orthorhombic Ti6Nb2MoNi3 in Cmmm / PET-OMat-S (machine-learned potential) / bulk modulus: 142 GPa
hexagonal MgNi2Cu3 in P6/mmm / HSE12s / bulk modulus: 112 GPa
cubic Nb6PdRh in Pm-3 / PET-OMAD-S (machine-learned potential) / bulk modulus: 180 GPa
tetragonal NbPd2Zn in I4/mmm / MACE-MPA-0 (machine-learned potential) / bulk modulus: 155 GPa